Computed values

* BrI2Pd (C2/m): r²SCAN+rVV10 crystallographic density Dx 6.17 g/cm3, energy above the lowest-energy combination of other phases 1 meV per atom, cohesive energy 2.46 eV per atom